Computed values

| Crystal | Symmetry | System | Theory | Result |
|---|---|---|---|---|
| Si₂VW | No. 1 | - | r2SCAN | formation energy -0.3 eV/atom |
| TiP (titanium phosphide) | No. 225 | - | r2SCAN+rVV10 | calculated E_gap 0.0 eV |
| MgSb₂Sn₂ | No. 194 | - | r2SCAN+rVV10 | volume 28 A^3/atom |
| Cr₂GeMn | No. 59 | - | r2SCAN | volume 14 A^3/atom |
| Al₂O₅Zn₂ | No. 26 | - | r2SCAN | volume 10 A^3/atom |
| Bi₂Ge₂Mg | No. 166 | - | r2SCAN+rVV10 | formation energy 0.1 eV/atom |
| Ga₂Mn₉SiTi₆ | No. 20 | - | r2SCAN | bulk modulus B 88 GPa |
| C₄Nb₃Zr | No. 166 | - | r2SCAN | formation energy -0.7 eV/atom |
| MoO₂F₂ (molybdenum difluoride dioxide) | No. 173 | - | r2SCAN+rVV10 | magnetic moment 0.0 μB/atom |
| Ga₂Li₃Mn₂Te₇ | No. 5 | - | r2SCAN | shear modulus μ 8 GPa; Young's modulus 22 GPa |
| Co₂LaNi₃ | No. 51 | double counting: fixed, bands: pbesol, kelvin: 600 | PBEsol+DMFT at 600 K with a fixed double counting | DMFT magnetic-ion character of the band-edge states (lesser of the two edge values, 0 if there is no gap or a broad band defines it) 0.00 % |
| CuAl₂O₄ (copper aluminate) | No. 141 | - | r2SCAN+U | bulk modulus B 206 GPa |
| MnNb₄S₁₆Ta₁₉ | No. 6 | - | LDA | volume 17 A^3/atom |
| RbFeO₂ (rubidium ferrite) | No. 4 | - | r2SCAN+U | shear modulus μ 19 GPa; Young's modulus 49 GPa |
| Ba₂Ge | No. 189 | - | r2SCAN with spin-orbit coupling | energy gap at the r²SCAN level with spin–orbit interaction 0.00 eV |
| CoCr₂CuTe₆ | No. 156 | - | r2SCAN+rVV10 | volume 25 A^3/atom |